Simulation summary

* ZrO2:In (Pca2₁, 6.25% cation-site substitution, 1.56% of O sites vacant for charge balance), (001) film with εxx = εyy = -2% in the film plane, one quasirandom Zr30In2O63 supercell, monodomain, index 1 for the long axis, index 3 for the polarization direction relative to fluorite: r2SCAN meta-GGA (remark: not checked against measurements) elastic constant C44 84 GPa, elastic constant C55 86 GPa, elastic constant C66 125 GPa
* polar Pca2₁ HfO2 with cation-site Sc and anion-site F fractions of 12.5% and 6.25% respectively, unstressed, one Hf28Sc4O60F4 special quasi-random structure, single-domain, long axis labelled 1, positive 3 along the polarization relative to the fluorite parent phase: DFT (PBEsol) (remark: not checked against measurements) elastic constant C44 85 GPa, elastic constant C55 86 GPa, elastic constant C66 121 GPa
* ZrO2 in the polar orthorhombic Pca2_1 phase, (001) layer strained biaxially by -1%, no domain walls, long axis as 1 and polarization direction as 3, fluorite taken as the nonpolar reference: r2SCAN meta-GGA (remark: not checked against measurements) elastic constant C44 88 GPa, elastic constant C55 92 GPa, elastic constant C66 133 GPa
* polar o-ZrO2 co-doped on the cation sublattice with In (3.12%) and Ta (3.12%), unstressed, one Zr30InTaO64 special quasi-random structure, single-domain, long axis labelled 1, positive 3 along the polarization relative to the fluorite parent phase: DFT-LDA (remark: not checked against measurements) elastic constant C44 86 GPa, elastic constant C55 92 GPa, elastic constant C66 129 GPa
* polar orthorhombic (Pca21) HfO2 with Sr on 6.25% of the cation sites and compensating vacancies on 3.12% of the O sites, (001) film at +2% biaxial strain, one quasi-random Hf30Sr2O62 cell, single domain, axis 1 the long one and 3 along the polarization as counted from fluorite: r²SCAN+rVV10 (remark: not checked against measurements) elastic constant C44 85 GPa, elastic constant C55 61 GPa, elastic constant C66 92 GPa
* Hf0.5Zr0.5O2:Sc (Pca2₁, 6.25% cation-site substitution, 1.56% of O sites vacant for charge balance), (001) film with εxx = εyy = -2% in the film plane, one quasirandom Hf15Zr15Sc2O63 supercell, monodomain, index 1 for the long axis, index 3 for the polarization direction relative to fluorite: r2SCAN meta-GGA (remark: not checked against measurements) elastic constant C44 88 GPa, elastic constant C55 93 GPa, elastic constant C66 135 GPa
* ZrO2 in the polar orthorhombic Pca2_1 structure with Y replacing 12.5% and Ce replacing 6.25% of the cations, charge-balanced by vacancies on 3.12% of the O sites, unstressed, one Zr26Y4Ce2O62 special quasi-random structure, single-domain, long axis labelled 1, positive 3 along the polarization relative to the fluorite parent phase: r2SCAN meta-GGA (remark: not checked against measurements; the polar phase is strongly distorted) elastic constant C44 63 GPa, elastic constant C55 60 GPa, elastic constant C66 79 GPa
* polar orthorhombic HfO2 (S.G. 29, Pca21), 6.25% O site vacancies, uncompensated, fully relaxed Hf32O60 supercell, single-domain, x_1 along the long axis and x_3 along P, with P referenced to fluorite: HSE06 hybrid DFT (remark: not checked against measurements) elastic constant C44 98 GPa, elastic constant C55 91 GPa, elastic constant C66 134 GPa
* HfO2:Sr (Pca2₁, 3.12% cation-site substitution, 1.56% of O sites vacant for charge balance), (111) film with εxx = εyy = +1% in the film plane, one quasirandom Hf31SrO63 supercell, monodomain, index 1 for the long axis, index 3 for the polarization direction relative to fluorite: DFT-LDA (remark: not checked against measurements) elastic constant C44 89 GPa, elastic constant C55 86 GPa, elastic constant C66 122 GPa
* polar orthorhombic (Pca21) ZrO2 with N on 3.12% of the anion sites and compensating vacancies on 1.56% of the O sites, (111) film, ε_biaxial = -2%, Zr32O61N2 per cell, monodomain, long axis ∥ x_1, P (vs. fluorite) along +x_3: DFT (PBEsol) (remark: not checked against measurements) elastic constant C44 78 GPa, elastic constant C55 81 GPa, elastic constant C66 115 GPa
* polar o-HfO2 co-doped on the cation sublattice with La (6.25%) and Ta (6.25%), unstressed, one Hf28La2Ta2O64 special quasi-random structure, single-domain, long axis labelled 1, positive 3 along the polarization relative to the fluorite parent phase: DFT-LDA (remark: not checked against measurements) elastic constant C44 92 GPa, elastic constant C55 93 GPa, elastic constant C66 132 GPa
* HfO2:B (Pca2₁, 6.25% cation-site substitution, 1.56% of O sites vacant for charge balance), unstressed, one Hf30B2O63 special quasi-random structure, single-domain, long axis labelled 1, positive 3 along the polarization relative to the fluorite parent phase: DFT-LDA (remark: not checked against measurements) elastic constant C44 82 GPa, elastic constant C55 82 GPa, elastic constant C66 117 GPa
* polar orthorhombic (Pca21) ZrO2 with Zn on 3.12% of the cation sites and compensating vacancies on 1.56% of the O sites, (001) film at -2% biaxial strain, one quasi-random Zr31ZnO63 cell, single domain, axis 1 the long one and 3 along the polarization as counted from fluorite: DFT (PBEsol) (remark: not checked against measurements) elastic constant C44 77 GPa, elastic constant C55 83 GPa, elastic constant C66 125 GPa
* ZrO2:Pb (Pca2₁, 3.12% cation-site substitution, 1.56% of O sites vacant for charge balance), unstressed, one Zr31PbO63 special quasi-random structure, single-domain, long axis labelled 1, positive 3 along the polarization relative to the fluorite parent phase: r2SCAN meta-GGA (remark: not checked against measurements) elastic constant C44 82 GPa, elastic constant C55 78 GPa, elastic constant C66 109 GPa
* HfO2:Pb (Pca2₁, 9.38% cation-site substitution, 4.69% of O sites vacant for charge balance), unstressed, one Hf29Pb3O61 special quasi-random structure, single-domain, long axis labelled 1, positive 3 along the polarization relative to the fluorite parent phase: DFT-LDA (remark: not checked against measurements) elastic constant C44 81 GPa, elastic constant C55 80 GPa, elastic constant C66 98 GPa
* polar orthorhombic Hf0.5Zr0.5O2 with Ce substituting for 6.25% of the cations, (111) film with εxx = εyy = +3% in the film plane, one quasirandom Hf15Zr15Ce2O64 supercell, monodomain, index 1 for the long axis, index 3 for the polarization direction relative to fluorite: DFT-LDA (remark: not checked against measurements) elastic constant C44 76 GPa, elastic constant C55 55 GPa, elastic constant C66 97 GPa
* polar o-HfO2 co-doped on the cation sublattice with Lu (3.12%) and Ta (3.12%), unstressed, one Hf30LuTaO64 special quasi-random structure, single-domain, long axis labelled 1, positive 3 along the polarization relative to the fluorite parent phase: r2SCAN meta-GGA (remark: not checked against measurements) elastic constant C44 96 GPa, elastic constant C55 92 GPa, elastic constant C66 135 GPa
* polar orthorhombic (Pca21) ZrO2 with Nb on 3.12% of the cation sites and N on 1.56% of the anion sites, stress-free, one quasi-random Zr31NbO63N cell, single domain, axis 1 the long one and 3 along the polarization as counted from fluorite: DFT (PBEsol) (remark: not checked against measurements) elastic constant C44 81 GPa, elastic constant C55 84 GPa, elastic constant C66 120 GPa
* polar orthorhombic (Pca21) Hf0.5Zr0.5O2 with Y on 3.12% of the cation sites and H on 1.56% of the anion sites, stress-free, one quasi-random Zr16Hf15YO63H cell, single domain, axis 1 the long one and 3 along the polarization as counted from fluorite: r2SCAN meta-GGA (remark: not checked against measurements) elastic constant C44 89 GPa, elastic constant C55 85 GPa, elastic constant C66 124 GPa
* Hf0.5Zr0.5O2:Ga (Pca2₁, 6.25% cation-site substitution, 1.56% of O sites vacant for charge balance), (111) film with εxx = εyy = +1% in the film plane, one quasirandom Hf15Zr15Ga2O63 supercell, monodomain, index 1 for the long axis, index 3 for the polarization direction relative to fluorite: r2SCAN meta-GGA (remark: not checked against measurements) elastic constant C44 74 GPa, elastic constant C55 57 GPa, elastic constant C66 97 GPa
* polar orthorhombic HfO2 (S.G. 29, Pca21), 1.56% O site vacancies, uncompensated, (001) film, ε_biaxial = 0%, Hf32O63 per cell, monodomain, long axis ∥ x_1, P (vs. fluorite) along +x_3: DFT-LDA (remark: not checked against measurements) elastic constant C44 96 GPa, elastic constant C55 102 GPa, elastic constant C66 144 GPa
* Hf0.5Zr0.5O2:Gd (Pca2₁, 6.25% cation-site substitution, 1.56% of O sites vacant for charge balance), (001) film with εxx = εyy = +2% in the film plane, one quasirandom Hf15Zr15Gd2O63 supercell, monodomain, index 1 for the long axis, index 3 for the polarization direction relative to fluorite: r²SCAN+rVV10 (remark: not checked against measurements) elastic constant C44 81 GPa, elastic constant C55 63 GPa, elastic constant C66 96 GPa
* ZrO2:Y (Pca2₁, 6.25% cation-site substitution, 1.56% of O sites vacant for charge balance), (001) film with εxx = εyy = -1% in the film plane, one quasirandom Zr30Y2O63 supercell, monodomain, index 1 for the long axis, index 3 for the polarization direction relative to fluorite: r²SCAN+rVV10 (remark: not checked against measurements) elastic constant C44 83 GPa, elastic constant C55 82 GPa, elastic constant C66 120 GPa
* Hf0.5Zr0.5O2:La (Pca2₁, 6.25% cation-site substitution, 1.56% of O sites vacant for charge balance), (111) film with εxx = εyy = -1% in the film plane, one quasirandom Hf15Zr15La2O63 supercell, monodomain, index 1 for the long axis, index 3 for the polarization direction relative to fluorite: DFT (PBEsol) (remark: not checked against measurements) elastic constant C44 83 GPa, elastic constant C55 78 GPa, elastic constant C66 111 GPa
* HfO2 in the polar orthorhombic Pca2_1 phase, (111) layer strained biaxially by -1%, no domain walls, long axis as 1 and polarization direction as 3, fluorite taken as the nonpolar reference: r2SCAN meta-GGA (remark: not checked against measurements) elastic constant C44 100 GPa, elastic constant C55 101 GPa, elastic constant C66 144 GPa
* polar orthorhombic (Pca21) Hf0.5Zr0.5O2 with Be on 3.12% of the cation sites and compensating vacancies on 1.56% of the O sites, (111) film at +2% biaxial strain, one quasi-random Zr16Hf15BeO63 cell, single domain, axis 1 the long one and 3 along the polarization as counted from fluorite: r2SCAN meta-GGA (remark: not checked against measurements) elastic constant C44 74 GPa, elastic constant C55 47 GPa, elastic constant C66 88 GPa
* Hf0.5Zr0.5O2:Ba (Pca2₁, 3.12% cation-site substitution, 1.56% of O sites vacant for charge balance), (111) film with εxx = εyy = +1% in the film plane, one quasirandom Zr16Hf15BaO63 supercell, monodomain, index 1 for the long axis, index 3 for the polarization direction relative to fluorite: r2SCAN meta-GGA (remark: not checked against measurements) elastic constant C44 84 GPa, elastic constant C55 73 GPa, elastic constant C66 107 GPa
* Hf0.5Zr0.5O2 in the polar orthorhombic Pca2_1 structure with La replacing 3.12% and Sc replacing 3.12% of the cations, charge-balanced by vacancies on 1.56% of the O sites, unstressed, one Hf15Zr15LaScO63 special quasi-random structure, single-domain, long axis labelled 1, positive 3 along the polarization relative to the fluorite parent phase: r²SCAN+rVV10 (remark: not checked against measurements) elastic constant C44 89 GPa, elastic constant C55 86 GPa, elastic constant C66 119 GPa
* HfO2:Lu (Pca2₁, 12.5% cation-site substitution, 3.12% of O sites vacant for charge balance), unstressed, one Hf28Lu4O62 special quasi-random structure, single-domain, long axis labelled 1, positive 3 along the polarization relative to the fluorite parent phase: HSE06 hybrid DFT (remark: not checked against measurements) elastic constant C44 80 GPa, elastic constant C55 60 GPa, elastic constant C66 104 GPa
* Hf0.5Zr0.5O2:Be (Pca2₁, 3.12% cation-site substitution, 1.56% of O sites vacant for charge balance), unstressed, one Zr16Hf15BeO63 special quasi-random structure, single-domain, long axis labelled 1, positive 3 along the polarization relative to the fluorite parent phase: HSE06 hybrid DFT (remark: not checked against measurements) elastic constant C44 88 GPa, elastic constant C55 76 GPa, elastic constant C66 113 GPa
* ZrO2:Ga (Pca2₁, 6.25% cation-site substitution, 1.56% of O sites vacant for charge balance), (001) film with εxx = εyy = -3% in the film plane, one quasirandom Zr30Ga2O63 supercell, monodomain, index 1 for the long axis, index 3 for the polarization direction relative to fluorite: r²SCAN+rVV10 (remark: not checked against measurements) elastic constant C44 76 GPa, elastic constant C55 79 GPa, elastic constant C66 128 GPa
* polar orthorhombic ZrO2 with Ti substituting for 6.25% of the cations, (001) film with εxx = εyy = -2% in the film plane, one quasirandom Zr30Ti2O64 supercell, monodomain, index 1 for the long axis, index 3 for the polarization direction relative to fluorite: DFT-LDA (remark: not checked against measurements) elastic constant C44 87 GPa, elastic constant C55 101 GPa, elastic constant C66 147 GPa